Within DFT (PBE), a sheet of W2S3Se (+1.5% biaxial strain in its plane) (remark: doubtful) is found to have an ionization potential of 5.31 eV.
Within DFT (PBE), an ultrathin sheet of Sc2Sb2S3Te3 is found to have an ionization potential of 5.01 eV.
Within PBE+D3(BJ), a sheet of In8Te2Se5S (-1.5% uniaxial strain in its plane, at right angles to a shortest lattice vector) is found to have an ionization potential of 5.81 eV.
An ultrathin sheet of WMoSe4 was studied in DFT (PBE), where its ionization potential equals 4.98 eV.
Within DFT (PBE), an ultrathin sheet of InSe (+1.5% biaxial strain in its plane) is found to have an ionization potential of 5.87 eV.
Within optB88-vdW, an ultrathin sheet of W2TeSe3 (remark: doubtful) is found to have an ionization potential of 5.29 eV.
An ultrathin sheet of Hf2SSe3 (+6% biaxial strain in its plane) was studied in HSE06@PBE, where its ionization potential equals 6.65 eV.
An ultrathin sheet of WMoS4 was studied in DFT-LDA, where its ionization potential equals 6.05 eV.
Within HSE06@PBE, an ultrathin sheet of In6Se5S (+2.4% biaxial strain in its plane) (remark: doubtful) is found to have an ionization potential of 6.39 eV.
A sheet of MoO3 (+1.5% biaxial strain in its plane) was studied in PBE+SOC, where its ionization potential equals 8.24 eV.
Within DFT (PBEsol), an ultrathin sheet of BiSbSe2Te (+2% biaxial strain in its plane) is found to have an ionization potential of 5.72 eV.
Within PBEsol+U, an ultrathin sheet of VS2 (+1% biaxial strain in its plane) is found to have an ionization potential of 6.37 eV.